Simulation summary

With PET-OMAD-S (machine-learned potential), we obtain for ordered Ge0.625Si0.375 [Cm] ((001)-plane biaxial strain: -1.5%) an average volume per atom of 21.2 Å3/atom.
Calculations on TaSi4C5 [R3m] with PET-OMat-S (machine-learned potential) yield an elastic stiffness constant C44 of 63.58 GPa.
With PBE, we obtain for intermetallic RuNiAl2 [P4/mmm] ((001)-plane biaxial strain: -0.8%) (remark: without LO-TO splitting) a maximum zone-center phonon frequency (no LO-TO splitting) of 369 1/cm.
Calculations on ZrSiC2 [P6_3mc] ((0001)-plane biaxial strain: +1%) with PET-OMat-S+D3(BJ) (machine-learned potential) yield an elastic strain energy of 2.496 meV atom⁻¹ and a ⟨σ_∥⟩ (tension positive) of 2.972 GPa.
Calculations on the manganese telluride MnTe [Cmcm] ((001)-plane biaxial strain: +3%) with CHGNet 0.3.0 (machine-learned potential) (remark: doubtful) yield an elastic strain energy of 11.23 meV atom⁻¹ and a ⟨σ_∥⟩ (tension positive) of 2.622 GPa.
Calculations on inverse perovskite Ba3PbO [Pm-3m] with vdW-DF-cx yield a shear modulus (VRH average) of 27.96 GPa, a Young's modulus (Voigt–Reuss–Hill average) of 68.38 GPa, an elastic stiffness constant C11 of 76.55 GPa, an elastic stiffness constant C12 of 23.39 GPa, an elastic stiffness constant C44 of 28.92 GPa and a ν_H of 0.223.
With Stillinger-Weber (force field), we obtain for ordered Cd0.4Zn0.6S0.8Se0.2 [R3m] ((0001)-plane biaxial strain: -3.6%) an elastic strain energy of 25.51 meV atom⁻¹ and a ⟨σ_∥⟩ (tension positive) of -5.092 GPa.
Calculations on B6N5Sb [R32] with MACE-MPA-0 (machine-learned potential) (remark: doubtful: it includes the strain energy of another functional's geometry) yield an enthalpy of formation of -0.34 eV atom⁻¹.
With SevenNet-0 (machine-learned potential), we obtain for ordered Ga0.6Al0.4P [Cm] (-2% [100] uniaxial strain) an elastic strain energy of 2.354 meV atom⁻¹ and a σ (uniaxial, tension positive) of -1.823 GPa.
With PBE, we obtain for GeSiC2 [R3m] a shear modulus (VRH average) of 164.7 GPa, a Young's modulus (Voigt–Reuss–Hill average) of 383.9 GPa, an elastic stiffness constant C11 of 440.3 GPa, an elastic stiffness constant C12 of 83.22 GPa and an elastic stiffness constant C13 of 51.02 GPa.
With PBE, we obtain for SnWO5 [I4mm] (remark: without LO-TO splitting) a maximum zone-center phonon frequency (no LO-TO splitting) of 990 1/cm.
Calculations on an ultrathin sheet of NbOBrI (+1.5% in-plane biaxial strain) with PBEsol yield an E_vac − E_CBM of 4.26 eV.
With PBEsol, we obtain for In4SbAlN6 [P3m1] (with the lattice vectors of In4GaAlN6) a DOS near E_F (about ±0.4 eV) of 0.166 states/eV per atom.
With PET-OMat-S (machine-learned potential), we obtain for Ga3PAs2 [Imm2] an enthalpy of formation of -0.36 eV atom⁻¹.
Calculations on the magnesium aluminum antimonide Mg4AlSb [R-3m] (with the lattice vectors of Mg4InSb) with PBEsol yield a mean nearest-neighbor separation of 2.830 Å and a ⟨d_NN⟩ (Al site, 8-fold coordination) of 2.838 Å.
Calculations on ordered CdSe0.5Te0.5 [P-4m2] with PBE yield a total energy with respect to the P3m1 structure of -6.20 meV atom⁻¹, a shear modulus (VRH average) of 13.20 GPa, a Young's modulus (Voigt–Reuss–Hill average) of 35.57 GPa, a ν_H of 0.348 and a v_L (polycrystal) of 3.248 km/s.